According to PBEsol, intermetallic Au7Cu (Fmmm) has a bulk modulus of 173 GPa. At the PBEsol level, SrVO2H (P4/mmm) shows a computed band gap of 0.00 eV. At the PBEsol level, SnSi2O6 (C222) (P2 site ordering, fraction of unlike pairs = 67%) shows a formation energy of -2.33 eV per atom. According to PBEsol, LuFeGe2 (Cmcm) (-1.5% biaxial strain in the (001) plane) has a computed band gap of 0.00 eV. At the PBEsol level, HgZnCdMgS4 (I-4) shows a formation energy of -0.77 eV per atom. According to HSE06, HfHg3Se2Br6 (P2_1/c) ([100], [010] shear strain component = +2.25%) has a computed band gap of 3.08 eV. According to HISS, intermetallic Pt7Co (Fm-3m) (keeping the Ru7Co lattice) has a computed band gap of 0.00 eV. At the GAM level, intermetallic RhCu7 (Fm-3m) shows a volume of 12.9 Å³ per atom. At the PBEsol level, tungsten diarsenide (C2/m) shows a density of states within about 0.2 eV of the Fermi level of 0.391 states/eV per atom. At the r2SCAN level, intermetallic Al6Sn5 (R-3c) shows a density of 4.536 g/cm³, a mean distance to the nearest neighbour of 2.715 Å, a lattice constant a of 12.33 Å, a lattice constant c of 12.61 Å and a mean distance from the Sn site to its first shell of neighbours of 2.785 Å. At the LDA level, MgAu2Ga (Fm-3m) shows a density of states within about 0.2 eV of the Fermi level of 0.282 states/eV per atom, a mean Fermi velocity of 10.96 10⁵ m/s, a shear modulus (Hill average) of 12.19 GPa, a Young's modulus (Hill average) of 35.31 GPa, an elastic constant C11 of 115.2 GPa and an elastic constant C12 of 114.2 GPa. At the rSCAN level, intermetallic V2Rh (I4/mmm) shows a density of states within about 0.2 eV of the Fermi level of 1.452 states/eV per atom and a mean Fermi velocity of 2.822 10⁵ m/s. At the OFR2 level, Y4Pt4GaSn (P4/m) shows a density of states within about 0.4 eV of the Fermi level of 0.564 states/eV per atom. At the PET-OMat-S (machine-learned potential) level, Hg2Cd4SeTe5 (Cm) shows a lowest optical phonon at the zone centre (negative if imaginary) of 21.42 cm⁻¹. At the PBEsol level, the potassium thallium tantalum selenide KTl2TaSe4 (I-42m) shows an elastic constant C13 of 9.26 GPa, an elastic constant C33 of 33.19 GPa, an elastic constant C44 of 2.13 GPa and a Poisson's ratio (Hill average) of 0.380. At the r2SCAN level, Zr2In2Se3S3 (Pm) shows a volume of 24.7 Å³ per atom.